Calculated properties

Q: What does HSE12 give for a (001) film of ZnWO4 (about 8 Å thick ({101} on the underlying tetragonal axes))?
A: The calculated band gap Eg is 3.92 eV.